We ran DFT-PBEsol on K2PtBr4 (space group P4/mmm) (+2.4% biaxial strain in the (001) plane) (remark: doubtful) and found that its hole conductivity effective mass (directional harmonic mean) is 3.570 m_0.
When Tl<sub>4</sub>V<sub>2</sub>O<sub>7</sub> (thallium pyrovanadate) (space group P-3m1) (+1% axial strain in the [1-100] direction) is calculated with DFT-PBE (remark: doubtful), the effective mass of electrons is 1.32 m_0.
We ran r2SCAN+rVV10 on an isolated sheet of TiBr<sub>2</sub> (titanium dibromide) (+2.4% uniaxial strain along the shortest lattice vector, other dimensions fixed) and found that its calculated E<sub>g</sub> is 0.23 eV.
We ran DFT-PBE on Na<sub>2</sub>TiWO<sub>6</sub> (space group R3) and found that its effective mass of electrons is 0.91 m_0.
We ran GFN1-xTB (tight binding) on ordered W<sub>0.5</sub>Mo<sub>0.5</sub>SSe (space group P-6m2) and found that its mean atomic volume is 18.2 Å³/atom.
We ran DFT (r2SCAN) on an isolated sheet of ordered Hf<sub>0.75</sub>Zr<sub>0.25</sub>Se<sub>2</sub> (isotropic in-plane strain of +1.5%) and found that its energy difference ΔE with respect to the unstrained lattice is 4.801 meV/atom and its average in-plane stress (tensile positive) is 1.263 N/m.
We ran DFT-PBE on TaNbO<sub>5</sub> (space group Pm) (pressure: 6 GPa) and found that its mean atomic volume is 13.7 Å³/atom.
When ordered In<sub>0.5</sub>Al<sub>0.5</sub>P<sub>0.5</sub>As<sub>0.5</sub> (space group R3m) ((0001) plane strained biaxially by +1%) is calculated with PET-OMat-S (machine-learned potential), the mean atomic volume is 25.3 Å³/atom.